SCAN+rVV10 gives a neutral gold-on-strontium antisite (Au_Sr) in Sr₂PtAuN (space group P4/mmm) (30-atom cell, from the pure elements) (remark: doubtful: it includes the strain energy of another functional's geometry) a ΔE_f of 3.47 eV.
r2SCAN+SOC gives a neutral hafnium-on-tantalum antisite (Hf_Ta) in HfTa₂Nb₂C₅ (space group C2/m) (30-atom cell, from the pure elements) (remark: doubtful: it includes the strain energy of another functional's geometry) a ΔE_f of -0.87 eV.